Calculations on In₃GaSe₂S₂ [Pm] with r²SCAN+D3(BJ) yield an electron effective mass m* of 0.17 m_e. Calculations on a sheet of TlF-I [P4/nmm] (2 layers) with DFT-PBE yield an electron effective mass m* of 0.41 m_e. With DFT-PBE, we obtain for Al5As3Sb2 [R3m] an electron effective mass m* of 0.09 m_e. With DFT-PBE, we obtain for LiSbTe2 [P-3m1] an electron effective mass m* of 0.13 m_e. With DFT-PBE, we obtain for Y₂InAlO₆ [R3] an electron effective mass m* of 0.44 m_e. Calculations on an ultrathin sheet of ordered InTe₀.₅Se₀.₅ [C2/m] (1-layer slab) with rev-vdW-DF2 yield an electron effective mass m* of 0.42 m_e. With rev-vdW-DF2, we obtain for CdPSe₃ [R-3] an electron effective mass m* of 0.17 m_e. With DFT-PBE, we obtain for MgZn₂CdO₄ [Pm] an electron effective mass m* of 0.18 m_e.